{"formula": "Ce(C₃H₃O₄)(H₂O)₇³⁺ (aq)", "case": "tricapped trigonal prismatic, singlet, ligand bound by 2 carboxyl O, protonated at carboxyl O; ligand, in any protonation state: malonate", "xc": "B3LYP-D4/C-PCM with no outer waters", "highest harmonic wavenumber [cm-1]": 3830}
{"formula": "Ge(C₂H₄O₂)(OH)₃⁻ (aq)", "case": "trigonal bipyramidal, singlet, ligand bound by 2 alcohol O; ligand, in any protonation state: ethylene glycol", "xc": "B3LYP-D4/C-PCM with no outer waters", "highest harmonic wavenumber [cm-1]": 3808}
{"formula": "aqueous [Sn(C10H12N2O8)(H2O)2]", "case": "square antiprismatic, singlet, ligand bound by 2 amine N and 4 carboxyl O; ligand, in any protonation state: ethylenediaminetetraacetate", "xc": "B3LYP-D4/C-PCM with no outer waters", "highest harmonic wavenumber [cm-1]": 3805}
{"formula": "aqueous-phase [Pb(C₃H₃O₄)(H₂O)₃]+", "case": "roughly square pyramidal, singlet, ligand bound by 2 carboxyl O, protonated at carboxyl O; ligand, in any protonation state: malonate", "xc": "B3LYP-D4/C-PCM with no outer waters", "highest harmonic wavenumber [cm-1]": 3830}
{"formula": "aqueous-phase [Hf(C₄H₃O₆)(H₂O)₅]+", "case": "dodecahedral, singlet, ligand bound by 1 alcohol O and 2 carboxyl O, protonated at alcohol O; ligand, in any protonation state: L-tartrate", "xc": "B3LYP-D4/C-PCM with no outer waters", "highest harmonic wavenumber [cm-1]": 3828}
{"formula": "WO(C₂HO₄)(C₂O₄)₂(H₂O)⁻ (aq)", "case": "pentagonal bipyramidal, singlet, ligand bound by 5 carboxyl O, protonated at carboxyl O; ligand, in any protonation state: oxalate", "xc": "B3LYP-D4/C-PCM with no outer waters", "highest harmonic wavenumber [cm-1]": 3752}